First-principles data

| Compound | Space group | Method | Result |
|---|---|---|---|
| Pt3Tl2Pb | P6/mmm | PBE | crystal density 14.43 g/cc; energy relative to competing phases 83 meV/atom; energy of cohesion 3.98 eV atom⁻¹; DOS at the Fermi level 0.57 per eV per atom |
| YCu2Al | No. 225 | r2SCAN | E_f -0.36 eV atom⁻¹ |
| LiBaInAs2 | No. 14 | r2SCAN+rVV10 | mean atomic volume 26.7 Å3/atom |
| SrCu2GeSe4 | No. 40 | r2SCAN+rVV10, averaged at 300 K | mean hole effective mass m_h* 1.03 mₑ |